DFT results

S_C–F_i in 4H-silicon carbide (4H polytype, charge 0, spin 1/2, on the hexagonal site of C, about Cs symmetry, nucleus: Si with 4 C at 1.88 to 1.92 Å, 5.79 Å from the atom with the most spin) was studied in HSE06 hybrid DFT (remark: probably depends on the cell's size; rough, as it's sensitive to the k-mesh; the isotropic part lacks core polarization), where its ²⁹Si HFC Axx (principal value of smallest magnitude) equals -23.0 MHz, its ²⁹Si principal hyperfine coupling constant (intermediate in magnitude) equals -23.1 MHz and its ²⁹Si HF tensor principal value Aii (largest in magnitude) equals -24.8 MHz.

Within HSE06 hybrid DFT, Si-site vanadium in β-silicon nitride (charge -2, spin 3/2, about Cs symmetry, nucleus: Si with 4 N at 1.64 to 1.75 Å, 3.14 Å from the atom with the most spin) (remark: the isotropic part lacks core polarization) is found to have a ²⁹Si HFC Axx (principal value of smallest magnitude) of -5.59 MHz, a ²⁹Si principal hyperfine coupling constant (intermediate in magnitude) of -6.71 MHz and a ²⁹Si HF tensor principal value Aii (largest in magnitude) of -7.35 MHz.